First-principles data

a La4Zn2In(0001) slab in R-3m (film thickness 8.4 Å) was studied in HSE03, where its electronic density of states near the Fermi level (within about 0.2 eV) equals 1.318 states/eV per atom.

A neutral O interstitial in La2ScAlO6 in R3 (30-atom cell) was studied in PBE0, where its theoretical largest energy gap near the Fermi level equals 6.294 eV and its theoretical E_LUMO − E_HOMO equals 6.294 eV.

The neutral Nb self-interstitial in NiNb2S6 in C2/m (periodic cell with 27 atoms) was studied in r2SCAN+rVV10, where its electronic density of states near the Fermi level (within about 0.4 eV) equals 0.287 states/eV per atom.

Within PET-OMat-S (machine-learned potential), a CdHgS2(110) slab in I-42d (film thickness 4.1 Å) is found to have a surface formation energy of 0.20 J/m².

Te-site Bi in CuGa2Te4 in P-42m (site fraction 1/16) was studied in DFT-r2SCAN, where its a-axis lattice constant equals 5.754 Å, its cell length c equals 6.314 Å, its avg. dopant–NN distance (3 neighbors) equals 2.752 Å and its volume change per atom equals 1.095 %.

Ca2Ir4ZnGa3 in P-4m2 was studied in MACE-MPA-0 (machine-learned potential), where its elastic stiffness coefficient c44 equals 31.08 GPa and its Voigt-Reuss-Hill Poisson ratio ν_VRH equals 0.370.

YPtGa4 in P2_1/m was studied in DFT-PBEsol, where its electronic density of states near the Fermi level (within about 0.4 eV) equals 0.269 states/eV per atom.

Within DFT-PBEsol, O-site Cl (site 2 of 4) in CaSbO4 in P-1 (site fraction 1/16) is found to have a net spin magnetic moment per cell of 1 μB and a maximum local spin moment of 0.148 μB.

Within r2SCAN+rVV10, the neutral Ti vacancy (next to 2 C and 4 N) in Ti4CrCN4 in C2/m (pure-element reservoirs, 30-atom supercell) (remark: not the ground state; doubtful: it includes the strain energy of another functional's geometry) is found to have an E_form of 4.63 eV.

Zr-site Hf in ZrNbAl4 in F-43m (site fraction 1/4) was studied in DFT-PBEsol, where its electronic density of states near the Fermi level (within about 0.4 eV) equals 0.430 states/eV per atom.

Within vdW-DF-cx, a neutral Pt-on-Zn antisite in PtZn2Al in P6_3/mmc (periodic cell with 32 atoms) is found to have an electronic density of states near the Fermi level (within about 0.4 eV) of 0.250 states/eV per atom.

The neutral Cd vacancy (site 2 of 2) in Mg3Cd2ZnSe6 in P3m1 (periodic cell with 48 atoms) was studied in r2SCAN+D3(BJ)-ATM (remark: doubtful: the moment doesn't fit the electron count, so bands are partly filled on this k-mesh), where its net spin magnetic moment per cell equals 0.982 μB and its maximum local spin moment equals 0.240 μB.

Sc6GeSe2S3 in C2/m was studied in DFT-r2SCAN, where its shortest interatomic distance equals 2.595 Å.

Ta-site Ti (site 1 of 2) in monoclinic tantalum(IV) telluride in C2/m (site fraction 1/9) was studied in HSE06+D3(BJ) (remark: doubtful: it includes the strain energy of another functional's geometry), where its substitutional energy equals -0.65 eV.

Within r2SCAN+SOC, AgCu8 in R-3 (remark: doubtful: it includes the strain energy of another functional's geometry) is found to have a ΔEf of 0.06 eV atom⁻¹.

Within DFT-PBEsol, Ba3LaAg4 in P4/mmm is found to have an elastic stiffness coefficient c33 of 49.17 GPa, an elastic stiffness coefficient c44 of 14.55 GPa, a Voigt-Reuss-Hill Poisson ratio ν_VRH of 0.310, a vL (polycrystal) of 2.772 km s⁻¹, a transverse sound velocity vt of the polycrystalline aggregate of 1.455 km s⁻¹ and a θD^el of 155.0 K.

Within DFT-HSE06, an AuAlS2(110) slab in P2/c (film thickness 12.6 Å) is found to have an E_vac − E_VBM of 6.53 eV.

Within DFT (LDA), Si-site Se in tetragonal silicon(IV) sulfide in I-42d (site fraction 1/8) is found to have a substitutional energy of 3.79 eV.

Within DFT-HSE06, Cu-site Mn in Rh2CuAl in Fm-3m (site fraction 1/8) is found to have an electronic density of states near the Fermi level (within about 0.4 eV) of 0.459 states/eV per atom, a spin polarization around the Fermi energy of -0.75 %, a net spin magnetic moment per cell of 5.281 μB and a maximum local spin moment of 4.175 μB.

TiAlNb2C4 in C2/m was studied in HSE12s, where its theoretical E_gap equals 0.00 eV.

The neutral Sn vacancy in CaIrSn in P31m (pure-element reservoirs, 27-atom supercell) was studied in revTPSS (remark: doubtful: it includes the strain energy of another functional's geometry), where its E_form equals 2.98 eV.

CdHg2SeO6 in P-1 was studied in HSE12s, where its theoretical largest energy gap near the Fermi level equals 3.131 eV and its theoretical E_LUMO − E_HOMO equals 3.131 eV.

Within DFT-r2SCAN, the (10-10) surface of MgYSc2Zn4 in R-3m (4.1 Å film) is found to have an electronic density of states near the Fermi level (within about 0.2 eV) of 0.898 states/eV per atom.

C substituting for N in Na5WNO4 in Cmc21 (1 in 4) was studied in DFT-r2SCAN, where its a-axis lattice constant equals 9.822 Å, its lattice parameter b equals 5.802 Å, its cell length c equals 10.55 Å, its average nearest-neighbor distance at the doped site equals 1.893 Å and its volume change per atom equals 0.899 %.

Bi substituting for Si (site 2 of 2) in coesite (SiO2) in C2/c (1 in 8) was studied in DFT (LDA), where its net spin magnetic moment per cell equals 1 μB and its maximum local spin moment equals 0.252 μB.

Within DFT-HSE06, a (010) film of CrPt5 (about 12 Å thick, with Ni for the outermost Pt) is found to have a theoretical E_gap of 0.00 eV.

The (10-11) surface of Ca2Y2Au3 in R-3m (8.5 Å film) was studied in DFT-r2SCAN, where its surface formation energy equals 0.81 J/m².

Within DFT-PBEsol, Mo-site Fe (next to 4 S and 2 Se) in Mo3VS4Se4 in Imm2 (site fraction 1/6) (remark: doubtful: it includes the strain energy of another functional's geometry) is found to have a substitutional energy of 1.22 eV.

NbWAlC in P-3m1 was studied in r2SCAN+SOC, where its electronic density of states near the Fermi level (within about 0.4 eV) equals 0.405 states/eV per atom.

Si-site Ge (site 1 of 4) in TiSi4TaC6 in P3m1 (site fraction 1/16) was studied in DFT-HSE06, where its substitutional energy equals 1.24 eV.

A neutral Pd-on-Ru antisite in RuPt4Pd in P4/mmm (periodic cell with 54 atoms) was studied in DFT-r2SCAN, where its mean outward relaxation of the nearest neighbours around the defect equals 0.035 Å and its maximum host-atom displacement equals 0.080 Å.

Within DFT-r2SCAN, a MgY2Sc(110) slab in P4/mmm (film thickness 9.9 Å) is found to have an electron work function of 3.06 eV.